| Compound | Case | Method | Remark | ⁶⁷Zn quadrupolar coupling constant C_Q [MHz] |
|---|---|---|---|---|
| amorphous InGaZnO4 generated with a cooling rate of 270 K/ps | Zn atom (bonded to 4 O at 1.92 to 2.02 Å) (the lower in coupling of 2 such), melt-quench model no. 1, without defects | HSE06 on r2SCAN geometries | such values missed their lab check; a learned potential made the glass | -21.5 |